Computed values

O vacancy with one H inside, in amorphous InTiO (cation ratio In:Ti = 5:1) / HSE06 (relaxed in HSE06) (remark: a learned potential made the glass; not checked against measurements) / spread (1σ) over sites in the reaction energy per H of H<sub>2</sub> gas filling the vacancy, with charge 0 empty and +1 filled and the Fermi energy at the CBM 0.43 eV